Simulation summary

CsNa₂Cu₃As₂ (R3̄m, no. 166) by r2SCAN meta-GGA -> electron mass (in the ab plane) 0.14 m_e, electron mass (along c) 0.83 m_e
BaCd₂CoF₈ (P2/m, no. 10) by r2SCAN+U -> electron mass (along b) 0.49 m_e, electron mass (at 6° from [101]) 0.52 m_e, electron mass (at 2° from [10−1]) 0.56 m_e
LiCeI₃ (P2₁/m, no. 11) by r2SCAN+U -> electron mass (along b) 1.6 m_e, electron mass (at 4° from [101]) 7.3 m_e, electron mass (at 20° from [10−1]) 11 m_e
C₁₂H₂₀AuF₆N₄Sb (P1̄, no. 2) by r2SCAN+rVV10 -> electron mass (at 18° from [10−1]) 4.1 m_e, electron mass (at 23° from the normal to the ac plane) 5.9 m_e, electron mass (at 14° from [111]) 6.6 m_e
Cs₂SrCaSb₂ (P4̄m2, no. 115) by r2SCAN+rVV10 -> electron mass (in the ab plane) 0.29 m_e, electron mass (along c) 0.45 m_e
CrW3O12 (P1) by r2SCAN meta-GGA -> electron mass (at 17° from [011]) 3.2 m_e, electron mass (at 12° from the normal to the bc plane) 5.8 m_e, electron mass (at 7° from [01−1]) 9.0 m_e
LiBaLaS₃ (Pnma, no. 62) by r2SCAN+rVV10 -> electron mass (along b) 0.59 m_e, electron mass (along a) 0.83 m_e, electron mass (along c) 1.1 m_e
AgBiP₂O₇ (P2₁/c, no. 14) by r2SCAN meta-GGA -> electron mass (at 8° from the normal to the bc plane) 0.58 m_e, electron mass (at 8° from c) 1.1 m_e, electron mass (along b) 1.1 m_e
Ba₂Mn₂Bi₂O (P6₃/mmc, no. 194) by r2SCAN+rVV10 -> electron mass (in the ab plane) 0.37 m_e, electron mass (along c) 1.1 m_e
AsI3F6 (P-1) by r2SCAN+rVV10 -> electron mass (at 17° from [111]) 2.4 m_e, electron mass (at 19° from [11−1]) 5.4 m_e, electron mass (at 17° from [1−10]) 18 m_e
Ba₂(CN₂)Cl₂ (C2/m, no. 12) by r2SCAN+rVV10 -> electron mass (along b) 0.61 m_e, electron mass (at 4° from [101]) 0.66 m_e, electron mass (at 20° from [10−1]) 0.82 m_e
Ba₅In₂Sb₆ (Pbam, no. 55) by r2SCAN+rVV10 -> electron mass (along c) 0.20 m_e, electron mass (along b) 0.27 m_e, electron mass (along a) 2.0 m_e
Cs₄GeSe₄ (P4₂/nmc, no. 137) by r2SCAN+rVV10 -> electron mass (in the ab plane) 0.96 m_e, electron mass (along c) 1.0 m_e
RbLiThTe3 (Cmcm) by r2SCAN+rVV10 -> electron mass (along a) 0.40 m_e, electron mass (along b) 1.1 m_e, electron mass (along c) 1.7 m_e
CaN₂Cl₂ (C2/m, no. 12) by r2SCAN+rVV10 -> electron mass (at 2° from a) 1.2 m_e, electron mass (along b) 2.1 m_e, electron mass (at 2° from the normal to the ab plane) 6.1 m_e
Cs₂Pt(CO₃)₂ (C2/m, no. 12) by r2SCAN meta-GGA -> electron mass (along b) 0.33 m_e, electron mass (along c) 15 m_e
GaV₂O₅ (P1̄, no. 2) by r2SCAN+U -> electron mass (at 3° from b) 1.7 m_e, electron mass (at 13° from a) 1.9 m_e
PdCrSbO₆ (P4₂nm, no. 102) by r2SCAN+U -> electron mass (in the ab plane) 0.81 m_e, electron mass (along c) 4.6 m_e
K₃Bi₃USe₈ (R3̄m, no. 166) by r2SCAN+rVV10 -> electron mass (in the ab plane) 7.4 m_e, electron mass (along c) 22 m_e
RbTlS (Pnma) by r2SCAN+rVV10 -> electron mass (along a) 0.27 m_e, electron mass (along b) 0.94 m_e, electron mass (along c) 6.6 m_e
C₁₆H₁₃IN₂O (P1̄, no. 2) by r2SCAN+rVV10 -> electron mass (at 19° from a) 12 m_e, electron mass (at 18° from b) 30 m_e, electron mass (at 15° from the normal to the ab plane) 35 m_e
Cs₂TaSeBr₅ (I4mm, no. 107) by r2SCAN+rVV10 -> electron mass (in the ab plane) 1.1 m_e, electron mass (along c) 18 m_e
CsKCuAs (P2₁/m, no. 11) by r2SCAN+rVV10 -> electron mass (along b) 0.21 m_e, electron mass (along a) 0.46 m_e, electron mass (normal to the ab plane) 1.4 m_e
Y11Ta5O28 (Pm) by r2SCAN meta-GGA -> electron mass (along b) 6.0 m_e, electron mass (at 3° from the normal to the ab plane) 9.8 m_e, electron mass (at 3° from a) 27 m_e
K₆CdTe₄ (P6₃mc, no. 186) by r2SCAN+rVV10 -> electron mass (in the ab plane) 0.30 m_e, electron mass (along c) 0.38 m_e
Tl₂(HF₂)F (Immm, no. 71) by r2SCAN+rVV10 -> electron mass (along c) 0.53 m_e, electron mass (along b) 0.54 m_e, electron mass (along a) 0.73 m_e
In2SnS4 (Pnma) by r2SCAN meta-GGA -> electron mass (along b) 0.29 m_e, electron mass (along a) 0.33 m_e, electron mass (along c) 1.4 m_e
AcBeGaO₄ (I4̄, no. 82) by r2SCAN meta-GGA -> electron mass (in the ab plane) 0.42 m_e, electron mass (along c) 0.39 m_e
2H-silicon carbide by r2SCAN meta-GGA -> electron mass (in the ab plane) 0.43 m_e, electron mass (along c) 0.26 m_e [expt.: SiC (4H, P63mc): electron mass 0.42 m_e (in the basal plane, axially averaged analysis, ODCR), electron mass 0.33 m_e (along c, M-L direction)]
Eu₃CmV₄O₁₆ (C222, no. 21) by r2SCAN meta-GGA -> electron mass (along a) 19 m_e
PdS2 (C2/m) by r2SCAN+rVV10 -> electron mass (along b) 0.34 m_e, electron mass (at 5° from c) 0.36 m_e, electron mass (at 5° from the normal to the bc plane) 1.6 m_e
TlAcO₃ (P2₁/m, no. 11) by r2SCAN meta-GGA -> electron mass (along b) 0.40 m_e, electron mass (at 5° from the normal to the bc plane) 0.45 m_e, electron mass (at 5° from c) 0.48 m_e